Within PET-MAD-S 1.6 (machine-learned potential), the (11-20) face of ScVC2 in No. 166 (6.1 Å thick film) is found to have a specific surface energy of 2.54 J/m². IrPtSi2 in No. 11 was studied in PET-MAD-S 1.6 (machine-learned potential), where its formation energy equals -0.77 eV/atom. Pb3Cd3SeS2Te3 in No. 8 was studied in RPBE, where its V/N equals 29.6 Å³ per atom. FeCoNi2 in No. 25 was studied in r2SCAN, where its net spin moment equals 1.51 μ_B/atom.